{"compound": "orthorhombic RbCs3Cl4", "space_group": "Cmmm", "method": "DFT (r2SCAN)", "theoretical smallest direct gap [eV]": 5.450}
{"compound": "Al2Ga2S5Se", "space_group": "C2", "method": "DFT (PBEsol)", "energy of formation [eV/atom]": -0.80}
{"compound": "LaInTe2", "space_group": "Amm2", "method": "hybrid DFT (HSE06)", "theoretical band gap [eV]": 0.36}
{"compound": "hexagonal InY2RbS4", "space_group": "P-6m2", "system": "(11-20) in-plane biaxial strain of -2%", "method": "DFT (PBEsol)", "volume [Å³/atom]": 24.8}